PET-MAD-S 1.6 (machine-learned potential) gives tetragonal Sr2NaSiBr (space group #99) an elastic constant C44 of 2.79 GPa and a Poisson's ratio (Hill average) of 0.246. PBE predicts that rhombohedral CuSr2B2O6 (space group #166) (at 12 gigapascals) has a lattice constant a of 5.117 Å, a lattice constant c of 15.36 Å, a density of 5.099 g/cm³, a mean distance to the nearest neighbour of 1.657 Å and a mean distance from the Sr site to its 16 nearest neighbours of 2.833 Å. SevenNet-l3i5 (machine-learned potential) gives orthorhombic Ta3AgO8 (space group #59) a bulk modulus of 68 GPa. GLLB-SC gives trigonal In4SeS3 (space group #164) a mean electron effective mass of 0.17 m_e.